* CoTiGe (space group P63mc, hexagonal): DFT (LDA) (remark: doubtful: it includes the strain energy of another functional's geometry) ΔHf -0.6 eV per atom
* Pb4Sn2S3Se3 (space group Cm): r²SCAN+SOC (remark: doubtful: it includes the strain energy of another functional's geometry) ΔHf -0.5 eV per atom
* Pb3SnPt12 (space group Im-3m, cubic): DFT-PBEsol ΔHf -0.2 eV per atom
* Ni2Pt4RuIrMo8 (space group Imm2, orthorhombic): DFT-r2SCAN ΔHf -0.1 eV per atom
* SnGe3Si9C (space group Cm, monoclinic): DFT-r2SCAN ΔHf 0.2 eV per atom
* Cu4AgPtNi2 (space group Pmm2, orthorhombic): DFT-PBEsol ΔHf 0.0 eV per atom
* Mn2Fe2Co3Ni9 (space group Pmm2): MS0 (remark: doubtful: it includes the strain energy of another functional's geometry) ΔHf -0.2 eV per atom
* In7As3Sb4 (space group R3m): DFT-PBEsol ΔHf -0.1 eV per atom